r2SCAN on HSE06 geometries run on monoclinic hafnia, La_Hf-N_O associate, charge -1, spin 1/2, on the O site with 4 Hf at a mean 2.20 Å, about C1 symmetry, nucleus: O with 2 Hf at 1.97 to 2.05 Å and 1 La at 2.23 Å, 4.45 Å from the atom with the most spin (remark: this charge is never the stable one) finished: quadrupole coupling eQVzz/h of ¹⁷O = 1.46 MHz, net spin on the atom (in its Voronoi cell) = 0.022 electrons
r2SCAN on HSE06 geometries run on α-quartz SiO2 (P3221), As on Si's site next to Hf on Si's site, charge 0, spin 1/2, about C1 symmetry, nucleus: O with 1 Si at 1.63 Å and 1 As at 1.75 Å, 1.75 Å from the atom with the most spin (remark: this charge is never the stable one) finished: quadrupole coupling eQVzz/h of ¹⁷O = -7.20 MHz, net spin on the atom (in its Voronoi cell) = 0.054 electrons
r2SCAN on HSE06 geometries run on sapphire (aluminum oxide), Ca_Al-Cu_i associate, charge +1, spin 1/2, about C1 symmetry, nucleus: O with 4 Al at 1.88 to 2.09 Å and 1 Cu at 2.02 Å, 2.02 Å from the atom with the most spin finished: quadrupole coupling eQVzz/h of ¹⁷O = 1.71 MHz, net spin on the atom (in its Voronoi cell) = 0.034 electrons
r2SCAN on HSE06 geometries run on hexagonal lanthana, Si_La-O_i associate, charge +2, spin 1/2, about Cs symmetry, nucleus: O with 4 La at 2.34 to 2.41 Å and 1 O at 2.58 Å, 2.58 Å from the atom with the most spin finished: quadrupole coupling eQVzz/h of ¹⁷O = 0.30 MHz, net spin on the atom (in its Voronoi cell) = 0.045 electrons
r2SCAN on HSE06 geometries run on anatase (titania), F_O-N_O associate, charge +1, spin 1/2, about Cs symmetry, nucleus: O with 3 Ti at 1.81 to 2.06 Å, 2.55 Å from the atom with the most spin (remark: this charge is never the stable one) finished: quadrupole coupling eQVzz/h of ¹⁷O = 0.77 MHz, net spin on the atom (in its Voronoi cell) = 0.012 electrons
PBEsol on HSE06 geometries run on baddeleyite (zirconium dioxide), Hf_Zr-N_O associate, charge 0, spin 1/2, on the O site with 3 Zr at a mean 2.09 Å, about C1 symmetry, nucleus: O with 3 Zr at 2.05 to 2.15 Å, 2.83 Å from the atom with the most spin (remark: this charge is never the stable one; the sign means little, as η is near 1) finished: quadrupole coupling eQVzz/h of ¹⁷O = -0.18 MHz
DD-PBE0 on HSE06 geometries run on ordered Hf0.5Zr0.5O2 (No. 7), Al_Zr-Vac_O associate, polar orthorhombic phase, Hf and Zr in alternate (001) planes, charge 0, spin 1/2, on the O site with 2 Hf and 2 Zr at a mean 2.19 Å, about C1 symmetry, nucleus: O with 2 Hf at 2.11 to 2.19 Å and 2 Zr at 2.19 to 2.36 Å, 4.11 Å from the atom with the most spin (remark: the sign means little, as η is near 1) finished: quadrupole coupling eQVzz/h of ¹⁷O = 1.25 MHz
r2SCAN on HSE06 geometries run on rutile stannic oxide (No. 136), Zn_Sn center, charge +2, spin 2, about C2v symmetry, nucleus: O with 1 Zn at 2.08 Å and 2 Sn at 2.19 Å, 2.9 Å from the atom with the most spin, mean of 2 alike (remark: a lower, rearranged state exists) finished: quadrupole coupling eQVzz/h of ¹⁷O = -9.16 MHz, net spin on the atom (in its Voronoi cell) = 0.704 electrons
r2SCAN on HSE06 geometries run on tetragonal germania, Os_Ge center, charge +1, spin 3/2, about D2h symmetry, nucleus: O with 2 Ge at 1.90 to 1.95 Å and 1 Os at 1.93 Å, 1.93 Å from the atom with the most spin, mean of 4 alike (remark: the ground state is unsure) finished: quadrupole coupling eQVzz/h of ¹⁷O = 6.41 MHz, net spin on the atom (in its Voronoi cell) = 0.153 electrons
HSE06 run on zirconium orthosilicate (No. 141), Y_Zr center, charge 0, spin 1/2, about C1 symmetry, nucleus: O with 1 Si at 1.66 Å and 2 Zr at 2.22 to 2.29 Å, 2.32 Å from the atom with the most spin (remark: the defect's images may have set the spin's place; the sign means little, as η is near 1) finished: quadrupole coupling eQVzz/h of ¹⁷O = 4.16 MHz, field-gradient asymmetry η = 0.93
r2SCAN on HSE06 geometries run on IGZO (No. 10), N_O-Vac_In associate, Ga and Zn ordered in rows, charge -1, spin 1/2, on the In site with 6 O at a mean 2.19 Å and the O site with 1 Ga and 3 In at a mean 2.15 Å, about C1 symmetry, nucleus: O with 1 N at 1.35 Å, 1 Zn at 2.10 Å and 1 In at 2.31 Å, part of the defect, 1.35 Å from the atom with the most spin (remark: this charge is never the stable one) finished: quadrupole coupling eQVzz/h of ¹⁷O = -11.5 MHz, net spin on the atom (in its Voronoi cell) = 0.253 electrons
r2SCAN on HSE06 geometries run on hafnium orthosilicate (No. 141), N_O-Si_Hf associate, charge 0, spin 1/2, about Cs symmetry, nucleus: O with 1 Si at 1.59 Å and 1 Hf at 1.99 Å, 2.83 Å from the atom with the most spin, mean of 2 alike finished: quadrupole coupling eQVzz/h of ¹⁷O = -3.48 MHz, net spin on the atom (in its Voronoi cell) = 0.009 electrons
PBEsol on HSE06 geometries run on cubic indium(III) oxide, Zr_In-Vac_In associate, charge -1, spin 1/2, on the In site with 6 O at a mean 2.18 Å and the In site with 6 O at a mean 2.19 Å, about C1 symmetry, nucleus: O with 4 In at 2.16 to 2.22 Å, 2.66 Å from the atom with the most spin (remark: this charge is never the stable one; the sign means little, as η is near 1) finished: quadrupole coupling eQVzz/h of ¹⁷O = -1.29 MHz
r2SCAN on HSE06 geometries run on zinc(II) oxide, Rh_Zn center, charge 0, spin 3/2, about C3v symmetry, nucleus: O with 3 Zn at 1.96 Å and 1 Rh at 2.12 Å, 2.12 Å from the atom with the most spin, mean of 3 alike finished: quadrupole coupling eQVzz/h of ¹⁷O = -0.42 MHz, net spin on the atom (in its Voronoi cell) = 0.157 electrons
r2SCAN on HSE06 geometries run on cubic yttria, Al_Y center, charge +1, spin 1/2, on the Y site with 6 O at a mean 2.28 Å, about C1 symmetry, nucleus: O with 3 Y at 2.23 to 2.34 Å, with the most spin finished: quadrupole coupling eQVzz/h of ¹⁷O = -12.4 MHz, net spin on the atom (in its Voronoi cell) = 0.704 electrons
r2SCAN on HSE06 geometries run on beta-gallium(III) oxide (No. 12), Be_Ga-Fe_Ga associate, charge -1, spin 5/2, on the Ga site with 4 O at a mean 1.84 Å and the Ga site with 6 O at a mean 2.00 Å, about C1 symmetry, nucleus: O with 3 Ga at 1.86 to 2.08 Å and 1 Fe at 2.07 Å, 2.07 Å from the atom with the most spin finished: quadrupole coupling eQVzz/h of ¹⁷O = -2.50 MHz, net spin on the atom (in its Voronoi cell) = 0.089 electrons